{"compound": "Rh3Ni2Pt2", "space_group": "Cmcm", "method": "PBEsol+DMFT", "maximum long-time d-shell magnetic moment in the paramagnetic phase [μ_B]": 0.300, "maximum instantaneous local moment of a d shell [μ_B]": 1.305, "quasiparticle mass enhancement": 1.457}
{"compound": "Fe1 Nb1 Ni2", "space_group": "I4/mmm", "system": "Ta-for-Nb substitution, 1 in 9", "method": "PBEsol+DMFT", "maximum long-time d-shell magnetic moment in the paramagnetic phase [μ_B]": 1.291, "maximum instantaneous local moment of a d shell [μ_B]": 2.092}
{"compound": "wolframite-type NiMoO4", "space_group": "P2/c", "system": "Ir substituting for Mo, 1 in 4", "method": "PBEsol+DMFT", "remark": "not the ground state", "maximum long-time d-shell magnetic moment in the paramagnetic phase [μ_B]": 1.716, "maximum instantaneous local moment of a d shell [μ_B]": 1.817}
{"compound": "D019 Co3Pt", "system": "neutral interstitial B, 24-atom cell", "method": "PBEsol+DMFT", "maximum long-time d-shell magnetic moment in the paramagnetic phase [μ_B]": 0.895, "maximum instantaneous local moment of a d shell [μ_B]": 1.666}
{"compound": "La1 Si1 Ti1", "space_group": "P4/nmm", "method": "PBEsol+DMFT", "maximum long-time d-shell magnetic moment in the paramagnetic phase [μ_B]": 0.321, "maximum instantaneous local moment of a d shell [μ_B]": 1.648, "quasiparticle mass enhancement": 1.192}
{"compound": "Nb1 O3 Sr1", "space_group": "R-3m", "method": "PBEsol+DMFT", "maximum long-time d-shell magnetic moment in the paramagnetic phase [μ_B]": 0.182, "maximum instantaneous local moment of a d shell [μ_B]": 1.493, "quasiparticle mass enhancement": 1.222}
{"compound": "Ga1 Ni1 Ta1", "space_group": "P-62m", "method": "PBEsol+DMFT", "maximum long-time d-shell magnetic moment in the paramagnetic phase [μ_B]": 0.053, "maximum instantaneous local moment of a d shell [μ_B]": 1.052, "quasiparticle mass enhancement": 1.115}
{"compound": "RuCoNi", "space_group": "Pmm2", "method": "PBEsol+DMFT", "maximum long-time d-shell magnetic moment in the paramagnetic phase [μ_B]": 0.853, "maximum instantaneous local moment of a d shell [μ_B]": 1.651, "quasiparticle mass enhancement": 1.969}
{"compound": "Al2 Co1 Cu2(110)", "space_group": "I4mm", "system": "4.2 Å film", "method": "PBEsol+DMFT", "maximum long-time d-shell magnetic moment in the paramagnetic phase [μ_B]": 0.842, "maximum instantaneous local moment of a d shell [μ_B]": 1.531, "quasiparticle mass enhancement": 2.389}
{"compound": "Gd3CuO6", "space_group": "P-1", "system": "(110) surface, 11.8 Å film", "method": "PBEsol+DMFT", "maximum long-time d-shell magnetic moment in the paramagnetic phase [μ_B]": 0.031, "maximum instantaneous local moment of a d shell [μ_B]": 0.812}
{"compound": "Cu1 Mn2 Ni2 Pd1", "space_group": "I4/mmm", "method": "PBEsol+DMFT", "maximum long-time d-shell magnetic moment in the paramagnetic phase [μ_B]": 3.760, "maximum instantaneous local moment of a d shell [μ_B]": 3.875}
{"compound": "O6 Ru1 Te1 Tl1", "space_group": "P312", "system": "neutral interstitial He, 27-atom cell", "method": "PBEsol+DMFT", "maximum long-time d-shell magnetic moment in the paramagnetic phase [μ_B]": 0.888, "maximum instantaneous local moment of a d shell [μ_B]": 1.673}